Simulation summary

Task: estimate the SevenNet-0 (machine-learned potential) result for GaAlAs2Sb4 (Cm).
Answer: formation energy per atom 0.04 eV per atom

As measured, Ni3Si (Pm-3m) has a formation enthalpy of -149 kJ/mol (298 K).
Task: estimate the PET-OMat-S (machine-learned potential) result for trinickel silicide (No. 221).
Answer: formation energy per atom -0.45 eV per atom

Q: What does DFT (r2SCAN) give for MgScPtAg (F-43m)?
A: The formation energy per atom is -0.74 eV per atom.

Task: estimate the AM05 result for InGa$_3$As$_2$SbP (No. 6).
Answer: formation energy per atom -0.22 eV per atom

Experiment gives As2S3 (amorphous) a formation enthalpy of -66.9 kJ/mol (298.15 K).
Q: What does DFT (LDA) give for diarsenic trisulfide (No. 12) (remark: doubtful: it includes the strain energy of another functional's geometry)?
A: The formation energy per atom is -0.20 eV per atom.

Q: What does r2SCAN+D3(BJ) give for RbK4AuP2 (R-3m) (remark: doubtful: it includes the strain energy of another functional's geometry)?
A: The formation energy per atom is -0.51 eV per atom.

Task: estimate the DFT (r2SCAN) result for InAl$_3$P$_4$ (No. 8).
Answer: formation energy per atom -0.64 eV per atom

Task: estimate the TM result for Ti$_2$IrSi$_2$ (No. 71).
Answer: formation energy per atom -0.91 eV per atom

Q: What does PET-MAD-S 1.6 (machine-learned potential) give for Y$_2$Ir$_2$Zn (No. 71)?
A: The formation energy per atom is -0.85 eV per atom.

Task: estimate the DFT-PBEsol result for sodium lanthanum disulfide (No. 166).
Answer: formation energy per atom -1.87 eV per atom

Q: What does r2SCAN+D3(BJ) give for Sc$_2$In$_2$AlN$_5$ (No. 160)?
A: The formation energy per atom is -1.12 eV per atom.

Task: estimate the optB88-vdW result for RbAgAsCl$_6$ (No. 5).
Answer: formation energy per atom -1.06 eV per atom

Task: estimate the hybrid DFT (HSE06) result for ZnMgS$_2$ (No. 123).
Answer: formation energy per atom -1.12 eV per atom

Q: What does DFT-PBEsol give for CrFe4Pd (F-43m) (remark: doubtful)?
A: The formation energy per atom is 0.05 eV per atom.

Q: What does PET-OMat-S (machine-learned potential) give for Ti$_2$Co$_2$Ag (No. 71)?
A: The formation energy per atom is -0.11 eV per atom.

Q: What does DFT-PBEsol give for ReIr$_5$ (No. 65)?
A: The formation energy per atom is -0.11 eV per atom.

Task: estimate the revTPSS result for Ga$_4$Te$_3$SSe$_2$ (No. 8) (remark: doubtful: it includes the strain energy of another functional's geometry).
Answer: formation energy per atom -0.42 eV per atom

Task: estimate the hybrid DFT (HSE06) result for Y$_2$AgCu (No. 123).
Answer: formation energy per atom -0.29 eV per atom

Q: What does DFT (r2SCAN) give for Mo$_2$SSe$_2$Te (No. 6) (remark: doubtful: it includes the strain energy of another functional's geometry)?
A: The formation energy per atom is -0.68 eV per atom.

Task: estimate the r2SCAN+rVV10 result for CaGaAlSe$_4$ (No. 63).
Answer: formation energy per atom -1.22 eV per atom

Q: What does MACE-MPA-0 (machine-learned potential) give for ZrFeCo4 (F-43m)?
A: The formation energy per atom is -0.16 eV per atom.

Q: What does PET-OMat-S (machine-learned potential) give for CaAlLaGa (No. 216)?
A: The formation energy per atom is -0.38 eV per atom.

Q: What does AM05 give for InMnSn (P4/nmm)?
A: The formation energy per atom is 0.08 eV per atom.

Task: estimate the DFT (r2SCAN) result for Rb$_2$MgI$_2$Cl$_2$ (No. 139).
Answer: formation energy per atom -1.85 eV per atom

Q: What does DFT-PBEsol give for Na$_2$Cu$_2$ZrTe$_4$ (No. 12)?
A: The formation energy per atom is -0.63 eV per atom.

Task: estimate the DFT (LDA) result for Hf$_4$GaSi (No. 97) (remark: doubtful: it includes the strain energy of another functional's geometry).
Answer: formation energy per atom -0.60 eV per atom

Q: What does hybrid DFT (HSE06) give for LaZrZn$_2$Sb$_2$ (No. 164)?
A: The formation energy per atom is -0.50 eV per atom.

Experiment gives FeAl2 (P-1) a formation enthalpy of -0.2814 eV/atom (298 K).
Q: What does PET-OMat-S (machine-learned potential) give for FeAl$_2$ (No. 69)?
A: The formation energy per atom is -0.30 eV per atom.

Task: estimate the PET-OMAD-S (machine-learned potential) result for Si$_2$CSn (No. 42).
Answer: formation energy per atom 0.40 eV per atom

Q: What does DFT (r2SCAN) give for MgScZn$_4$ (No. 47)?
A: The formation energy per atom is -0.26 eV per atom.

Q: What does hybrid DFT (HSE06) give for Hf2TiMoN4 (P2/m)?
A: The formation energy per atom is -1.40 eV per atom.

Q: What does DFT (LDA) give for BaLaAg$_2$Sb$_2$ (No. 164) (remark: doubtful: it includes the strain energy of another functional's geometry)?
A: The formation energy per atom is -0.76 eV per atom.